Computed values

Within HSEsol, CSn (space group P63mc) is found to have a calculated minimum direct band gap of 1.539 eV.

Mn3Ni3Sn2 (space group Pm) (under uniaxial strain of +2.4% in the [100] direction, other dimensions fixed) was studied in MACE-MPA-0 (machine-learned potential), where its E_strained − E_unstrained equals 4.044 meV per atom and its uniaxial stress (+ tensile, − compressive) equals 3.584 GPa.